AB-type thermal ALD process (A = Ti(CH3CH(CH3)O)4, B = SiH3Cl) for TiSi2 on Si-terminated TiSi2(111) in the C54 structure, doses: 10 Pa for 2 s then 100 Pa for 10 s, with 5 s purges by a mean-field microkinetic model on RPBE//rev-vdW-DF2 (worse than guessing on published processes) (remark: this model missed its lab check; the model has no sink for the precursor's carbon, so any that stays limits growth; saturation is unsure, as dense layers rebuild the surface; no growth of TiSi2; that may be false, as this functional puts deposition too far uphill) -> net Si atom uptake per ALD cycle at 100 °C 0.00 atoms/nm², net Ti atom uptake per ALD cycle at 100 °C 0.00 atoms/nm², net Si atom uptake per ALD cycle at 200 °C 0.00 atoms/nm², net Ti atom uptake per ALD cycle at 200 °C 0.00 atoms/nm², net Si atom uptake per ALD cycle at 300 °C 0.00 atoms/nm², net Ti atom uptake per ALD cycle at 300 °C 0.00 atoms/nm²
amorphous In2O3, O atom (neighbours In at 2.08 Å (which has 4 O), In at 2.16 Å (4 O), In at 2.31 Å (7 O), In at 2.34 Å (5 O); 2.4 Å from the defect) at an O vacancy (charge +1; the missing O was bonded to 3 In; nearest metals In at 2.0 Å, In at 2.1 Å, In at 2.5 Å, In at 3.4 Å and In at 3.7 Å) by LAK on r²SCAN geometries (remark: a learned potential made the glass; this form is never the stable one in HSE06) -> s-like net spin within the atom's PAW radius 0.005 electrons, p-electron spin moment of the atom within its PAW sphere 0.066 electrons